At the LDA level, In₂Bi₂S₅ (P3̄m1, no. 164) shows a DOS near E_F (about ±0.2 eV) of 0.230 states/eV per atom.

According to MACE-MPA-0 (machine-learned potential), Cu₂SnSb (R3m, no. 160) has a K_0 of 62 GPa.

At the vdW-DF level, MgY₂Cu (P4mm, no. 99) shows a DOS near E_F (about ±0.2 eV) of 1.303 states/eV per atom and an average band velocity magnitude at E_F of 2.964 10⁵ m/s.

According to r2SCAN+rVV10, HPbOI (C2/m, no. 12) has an a-axis lattice constant of 12.10 angstrom, a b of 4.190 angstrom, a lattice constant c of 7.836 angstrom, a crystal density of 6.799 g/cm^3, an average nearest-neighbor distance ⟨d_NN⟩ of 1.838 angstrom and a β (conventional cell) of 120.3 degrees. Experiment gives HPbOI (orthorhombic) a density of 6.83 g/cm³ (293 K).

At the LDA level, Hf₂ZrN (Immm, no. 71) shows a ΔH_f of -1.23 eV/atom.

At the PBEsol level, BaAl₂Zn₂ (I4/mmm, no. 139) shows a lowest Γ-point phonon frequency excluding acoustic modes (imaginary reported as negative) of 104.9 1/cm, an ab-plane electron-phonon resistivity at room temperature of 15.85 micro-ohm cm, a phonon contribution to the c-axis resistivity at room temperature of 24.80 micro-ohm cm, an EPC constant λ of 0.435 and an electronic mean free path at room temperature of 8.039 nm.

At the PBEsol level, AgInSe2 (C2/m) shows a DOS near E_F (about ±0.4 eV) of 0.361 states/eV per atom.

According to PBEsol, ScWN₃ (P2₁/m, no. 11) has a direction-averaged hole mass m_h (harmonic mean) of 0.603 m0, an isotropic shear modulus μ (Hill approximation) of 54.55 GPa, a VRH-averaged elastic modulus E of 138.1 GPa, a Poisson's ratio ν_H in the Hill approximation of 0.266 and an isotropic aggregate V_P of 5.055 km s⁻¹.